First-principles data

crystal & space group & experimental value & theory & result \\
\hline
BaAl4O7 & Pnma & - & HSE06 & computed least direct gap 6.13 eV; computed band gap with spin-orbit coupling 6.03 eV \\
Al$_6$C$_3$N$_2$ & R$\bar{3}$m & density = 3.04 g/cm³ & HSE06 & computed least direct gap 1.31 eV; density 3.05 g/cm³; energy above competing phases 102 meV/atom \\
AgGeON & Pmc2$_1$ & - & HSE06 & computed least direct gap 2.67 eV; density 5.78 g/cm³; energy above competing phases 220 meV/atom \\
Sr$_3$(BO$_3$)P & P6$_3$/mmc & - & HSE06 & computed least direct gap 3.16 eV; computed band gap with spin-orbit coupling 2.91 eV \\
Ba3Ru2O9 & R-3c & - & HSE06 & computed least direct gap 1.12 eV \\
Ra$_8$Ga$_8$O$_{19}$ (radium gallium oxide) & C2/m & - & HSE06 & computed least direct gap 2.65 eV \\
orthorhombic Bi$_2$WO$_6$ & Pca2$_1$ & density = 9.5 g/cm³ & r2SCANh & computed least direct gap 3.33 eV; computed band gap with spin-orbit coupling 3.30 eV; density 9.32 g/cm³; energy above competing phases -45 meV/atom \\
Cu$_2$AlBSe$_4$ & I$\bar{4}$ & - & HSE06 & computed least direct gap 2.65 eV; density 5.14 g/cm³; energy above competing phases 14 meV/atom \\
ordered CuTe$_{0.5}$Se$_{1.5}$ & Cc & - & HSE06 & computed least direct gap 1.49 eV; computed band gap with spin-orbit coupling 0.97 eV \\
In$_2$SnTe (indium tin telluride) & I$\bar{4}$2d & - & HSE06 & computed least direct gap 0.23 eV \\
LiNb2O5 & P-1 & - & r2SCANh & computed least direct gap 0.91 eV; computed band gap with spin-orbit coupling 0.89 eV; density 4.96 g/cm³; energy above competing phases 61 meV/atom \\
Bi2PdO4 & P4/ncc & - & HSE06 & computed least direct gap 2.12 eV \\